CaY2As2 in P4/mbm was studied in r²SCAN+D3(BJ), where its volume equals 24.1 Å³/atom.

A Cl-on-Si substitution (Cl_Si) (site 1 of 3) in orthorhombic barium disilicide (3.12% Cl substitution) was studied in LDA, where its net spin moment of the cell equals 0.999 μB and its largest spin moment on one atom equals 0.070 μB.

The (100) surface of V5Si in Cmmm, No. 65 (d_slab = 8.1 Å) was studied in HSE (remark: doubtful: it includes the strain energy of another functional's geometry), where its surface energy equals 2.74 J/m2.

Sn4Au in I41/a, No. 88 was studied in GGA-PBEsol, where its density of states within about 0.2 eV of the Fermi level equals 0.490 states/eV per atom.

Within PET-OMat-S (machine-learned potential), Ti3WIr2 in P4/mmm (remark: without LO-TO splitting) is found to have a highest zone-center phonon of 309 cm-1.

Within GGA-PBEsol, a (110) slab of VTlCs2F6 (thickness ≈ 13 Å, Cl substituted for the outermost F) is found to have a mean distance to the nearest neighbour of 2.259 Å, a height between the outermost atoms of 12.93 Å and a distance from a replaced site to the nearest atom of the rest of the film of 2.302 Å.

A neutral Au vacancy (site 1 of 5) in TiAu9 in C2/m (30-atom cell) was studied in r²SCAN, where its mean outward shift of the defect site's first shell of neighbours equals -0.048 Å and its largest shift of a host atom equals 0.072 Å.

The (11-20) surface of SnAuNiSb in P3m1, No. 156 (d_slab = 4.1 Å) was studied in optB86b-vdW, where its work function equals 4.40 eV.

Within rev-vdW-DF2, an In-on-Cd substitution (In_Cd) (site 2 of 5) in ZnCd5S3Te3 in Cm, No. 8 (1/15 substitution) (remark: doubtful: it includes the strain energy of another functional's geometry) is found to have a substitution energy of 0.71 eV.

The (100) surface of VNb4Ge3 in I4/mcm, No. 140 (d_slab = 10.0 Å) was studied in GGA-PBEsol, where its surface energy equals 2.69 J/m2.

Within GGA-PBEsol, Zn2Cd3S2Te3 in Imm2, No. 44 is found to have a transverse speed of sound in a polycrystal of 1.810 km/s and an elastic Debye temperature of 200.6 K.

The (100) surface of GaPd2SrSi in P4/nmm, No. 129 (d_slab = 8.6 Å) was studied in HSE03 (remark: doubtful: it includes the strain energy of another functional's geometry), where its surface energy equals 0.93 J/m2.

The (11-20) surface of Al3Cu3Ni in R3m, No. 160 (d_slab = 5.4 Å) was studied in LDA (remark: doubtful: it includes the strain energy of another functional's geometry), where its surface energy equals 1.64 J/m2.

Within r²SCAN, the (001) surface of Ru2WTa3 in Imma, No. 74 (d_slab = 20.1 Å) is found to have a work function of 4.77 eV.

Within r²SCAN+D3(BJ), a Nb-on-Ta substitution (Nb_Ta) in Ir2TaTi in P4/mmm, No. 123 (1/8 substitution) is found to have a substitution energy of 0.01 eV.

Within r²SCAN+rVV10+SOC, PdAu7 in Fm-3m is found to have a formation energy of -0.05 eV/atom.

Within r²SCAN, Ag3PTe2S2 in Pc, No. 7 is found to have a formation energy of -0.12 eV/atom.

Within BEEF-vdW, an Ag-on-Mg substitution (Ag_Mg) in V2MgO4 in Imma, No. 74 (1/4 substitution) (remark: doubtful: it includes the strain energy of another functional's geometry) is found to have a substitution energy of 5.04 eV.

Within GGA-PBEsol, Ti2ZnAl3 in Cmmm is found to have a computed band gap of 0.00 eV.

Be7MgC4 in P-43m, No. 215 was studied in SG4, where its formation energy equals 0.00 eV/atom.

The (100) surface of GaPd2Y2 in P4/mbm, No. 127 (d_slab = 11.2 Å) was studied in HISS (remark: doubtful: it includes the strain energy of another functional's geometry), where its surface energy equals 1.36 J/m2.

Within PET-MAD-S 1.6 (machine-learned potential), the (11-20) surface of Lu2O2Se in P-3m1 (5.6 Å film) is found to have a surface energy of 1.33 J/m2.

rutile vanadium dioxide in P42/mnm, No. 136 was studied in GGA-PBEsol, where its density of states within about 0.4 eV of the Fermi level equals 0.540 states/eV per atom, its spin polarisation near the Fermi level equals 70.13 % and its largest spin moment on one atom equals 0.858 μB.

A neutral Mo vacancy (Vac_Mo) in Mn4MoV in F-43m, No. 216 (24-atom supercell, referenced to the pure elements) was studied in LDA (remark: doubtful: it includes the strain energy of another functional's geometry), where its formation energy equals 4.03 eV.